Calculated properties

| Compound | Case | Theory | Remark | Result |
|---|---|---|---|---|
| magnesium-doped BeO, hexagonal BN-like polymorph with planarity enforced, 8.33% cation-site doping | σ = 0, single SQS configuration, Be44Mg4O48 | DFT-LDA | the same calculation in HSE06 missed its lab check | calculated bandgap (counting any defect levels) 5.90 eV |
| Sr-Nb co-doped Pbcn HfO2 (6.25 cat.% Sr, 12.5 cat.% Nb) | σ = 0, single SQS configuration, Hf26Nb4Sr2O64 | r2SCAN+rVV10 | not checked against measurements | calculated bandgap (counting any defect levels) 3.55 eV |
| perovskite BaZrO3 with 1 Mg for Ba in 8 formula units | stress-free, space group Amm2 | DFT (PBEsol) | not checked against measurements | calculated bandgap 3.42 eV |
| 5-layer stack of H-MoTe2 in AbA BcB CaC BcB CaC stacking | stacking written from the bottom layer up, anion sites capitalized | rev-vdW-DF2 with spin-orbit coupling | not checked against measurements | calculated bandgap 0.76 eV |
| polar orthorhombic (Pca21) ZrO2 with Be on 3.12% of the cation sites and compensating vacancies on 1.56% of the O sites | (001) film at +2% biaxial strain, one quasi-random Zr31BeO63 cell, lowest unconstrained path found for polarization reversal in 32 formula units | HSE06 on r2SCAN+rVV10 geometries | the saddle is unconfirmed | calculated bandgap (at the transition state) 5.59 eV |
| HfO2 (polar orthorhombic, Pca2_1) with Ca on 3.12% of cation sites and O-site vacancies of which 1.56% of O sites are compensating and 3.12% uncompensated | zero external stress, one special quasi-random Hf31CaO61 cell, domain-wall-free switching with interchange of the spacer and polar layers | HSE06 on r2SCAN+rVV10 geometries | - | calculated bandgap (at the transition state) 2.27 eV |
| cation-deficient wurtzite Al0.75Sc0.25N with 2.08% of cation sites vacant to compensate O on 6.25% of anion sites | (0001) film, ε_xx = ε_yy = -3%, single SQS cell (Al35Sc12N45O3), lowest unconstrained switching pathway found, 48 f.u. switched | HSE06 on r2SCAN+rVV10 geometries | - | calculated bandgap (at the transition state) 4.50 eV |
| bilayer of BiTeCl (Cl-Bi-Te from the bottom) on BiTeCl (Te-Bi-Cl from the bottom) in AbC AcB stacking | stacking written from the bottom layer up, anion sites capitalized | optB86b-vdW | not checked against measurements | calculated bandgap 1.74 eV |
| HfO2:(Sr,W) in the polar Pca2₁ phase, on 6.25% and 6.25% of cation sites respectively | σ = 0, single SQS configuration, Hf28Sr2W2O64 | HSE06 on r2SCAN+rVV10 geometries | not checked against measurements | calculated bandgap (counting any defect levels) 3.94 eV |
| (Be, Sn) co-doped layered hexagonal AlN with 12.5% Be and 12.5% Sn on the cation sites, layers held flat | σ = 0, single SQS configuration, Al36Be6Sn6N48 | r2SCAN meta-GGA | the same calculation in HSE06 missed its lab check | calculated bandgap (counting any defect levels) 1.84 eV |
| rutile TiO2 with 1 B for Ti and 1 F for O in 16 formula units | lowest arrangement found, stress-free, space group P1 | DD-PBE0 on r2SCAN+rVV10 geometries | not checked against measurements; the rutile cell can't hold a distortion that may lower it | calculated bandgap 3.26 eV |
| polar orthorhombic (Pca21) HfO2 with Y on 6.25% of the cation sites and Nb on 6.25% of the cation sites | clamped to the polar phase's (001) plane at -2% biaxial strain, in its own lowest orientation, one quasi-random Hf28Y2Nb2O64 cell | r2SCAN+rVV10 | not checked against measurements | calculated bandgap (counting any defect levels) 3.55 eV |
| polar o-Hf0.5Zr0.5O2 with 12.5% of the cations replaced by Ti | (111)-oriented film at +2% biaxial strain, single Hf14Zr14Ti4O64 special quasirandom structure | DFT-LDA | not checked against measurements | calculated bandgap (counting any defect levels) 2.91 eV |
| La/Nb-codoped ZrO2 in the antipolar Pbca phase, 6.25 cation% La and 6.25 cation% Nb | polar-phase (001) in-plane lattice, ε_∥ = +2%, this phase in its lowest-energy epitaxial orientation, single quasirandom Zr28La2Nb2O64 supercell | r2SCAN meta-GGA | not checked against measurements | calculated bandgap (counting any defect levels) 3.37 eV |
| anatase TiO2 with 2 In for Ti and 1 O vacancy in 24 formula units | lowest arrangement found, stress-free, space group Pm | HSE06 on r2SCAN+rVV10 geometries | not checked against measurements | calculated bandgap 3.83 eV |
| (Na, Ga) co-doped layered hexagonal ZnO with 8.33% Na and 8.33% Ga on the cation sites, layers held flat | σ = 0, single SQS configuration, Zn40Na4Ga4O48 | r2SCAN+rVV10 | the same calculation in HSE06 missed its lab check | calculated bandgap (counting any defect levels) 1.23 eV |